DFT results

LaZn4 (Cmcm), (100) surface, 9.4 Å film / r²SCAN+SOC / density of states within about 0.2 eV of the Fermi level 0.628 states/eV per atom
YbGa2Al2 (I4/mmm), (100) surface, 6.2 Å film / GGA-PBEsol (remark: doubtful) / density of states within about 0.2 eV of the Fermi level 2.091 states/eV per atom
iron diantimonide (FeSb$_{2}$) (Pnnm), (001) face, 4.7 Å slab / r²SCAN (remark: doubtful: the average over energy may be far from the value at the Fermi level itself, and can even change the other way) / density of states within about 0.2 eV of the Fermi level 0.613 states/eV per atom
TaSiTe (P4/nmm), 2D form, 3L / LDA / density of states within about 0.2 eV of the Fermi level 0.432 states/eV per atom
AgAu$_{2}$ (I4/mmm) / HSE / density of states within about 0.2 eV of the Fermi level 0.196 states/eV per atom / mean Fermi velocity 14.33 10⁵ m/s
Sc5HfN6 (C2/m), (010) surface, 4.7 Å film / BEEF-vdW / density of states within about 0.2 eV of the Fermi level 0.257 states/eV per atom
NiRh$_{4}$ (I4/mmm) / HSE12s / density of states within about 0.2 eV of the Fermi level 0.766 states/eV per atom
ZnZrSc$_{2}$ (P4/mmm) / WC / density of states within about 0.2 eV of the Fermi level 1.107 states/eV per atom
Ti5WZn2 (I4/mmm), (100) surface, 11.3 Å film / BEEF-vdW / density of states within about 0.2 eV of the Fermi level 1.482 states/eV per atom
(110) Nb$_{4}$Ta$_{3}$ surface (I4/mmm), 11.6 Å slab / r²SCAN+SOC (remark: doubtful) / density of states within about 0.2 eV of the Fermi level 1.401 states/eV per atom
(100) Ni$_{2}$Zr$_{2}$Sc surface (P4/mbm), 7.3 Å slab / MS0 / density of states within about 0.2 eV of the Fermi level 0.965 states/eV per atom
(010) SnRhY$_{2}$ surface (P2$_{1}$/m), 3.9 Å slab / r²SCAN / density of states within about 0.2 eV of the Fermi level 0.793 states/eV per atom
(11$\bar{2}$0) Ni$_{2}$Pt$_{2}$CoSi$_{4}$ surface (P3m1), 7.8 Å slab / HSE / density of states within about 0.2 eV of the Fermi level 0.376 states/eV per atom
ScS (P63/mmc), (10-10) surface, 6.1 Å film / HSE / density of states within about 0.2 eV of the Fermi level 0.402 states/eV per atom
chromium diphosphide (CrP$_{2}$) (C2/m), (100) face, 14.1 Å slab / GGA-PBEsol / density of states within about 0.2 eV of the Fermi level 0.406 states/eV per atom
(10$\bar{1}$1) Ag$_{6}$Au$_{7}$ surface (R$\bar{3}$m), 13.9 Å slab / HSE (remark: doubtful: the k-mesh, or the interpolation on it, may be too coarse) / density of states within about 0.2 eV of the Fermi level 0.219 states/eV per atom
SrCrF6 (R-3m), (11-20) surface, 7.1 Å film / GGA-PBEsol / density of states within about 0.2 eV of the Fermi level 0.903 states/eV per atom / spin polarisation near the Fermi level 100 % / largest spin moment on one atom 1.560 μB
Rh6NiAl5 (Cmmm), (010) surface, 12.6 Å film / r²SCAN / density of states within about 0.2 eV of the Fermi level 0.413 states/eV per atom / spin polarisation near the Fermi level -26.97 % / largest spin moment on one atom 1.002 μB
Pd5Ni7 (C2/m), (100) surface, 5.8 Å film / GGA-PBEsol / density of states within about 0.2 eV of the Fermi level 1.728 states/eV per atom / spin polarisation near the Fermi level -77.32 % / largest spin moment on one atom 0.942 μB
Y2Cu2Ga (Immm) / GGA-PBEsol / density of states within about 0.2 eV of the Fermi level 0.792 states/eV per atom / shear modulus (Hill average) 32.80 GPa / Young's modulus (Hill average) 87.45 GPa / Poisson's ratio (Hill average) 0.333 / longitudinal speed of sound in a polycrystal 4.475 km/s / transverse speed of sound in a polycrystal 2.239 km/s
Au3Sn2Sb2 (C2/m) / HSE / density of states within about 0.2 eV of the Fermi level 0.353 states/eV per atom
La5Ga4Al (P4/mmm), (101) surface, 3.6 Å film / r²SCAN+SOC (remark: doubtful) / density of states within about 0.2 eV of the Fermi level 1.315 states/eV per atom
(10$\bar{1}$0) GaIn$_{2}$AgSc$_{4}$ surface (R$\bar{3}$m), 7.0 Å slab / GGA-PBEsol / density of states within about 0.2 eV of the Fermi level 0.927 states/eV per atom
(10$\bar{1}$1) Ni$_{3}$Pd$_{2}$ surface (R$\bar{3}$m), 4.5 Å slab / r²SCAN / density of states within about 0.2 eV of the Fermi level 1.167 states/eV per atom / spin polarisation near the Fermi level -61.06 % / largest spin moment on one atom 0.990 μB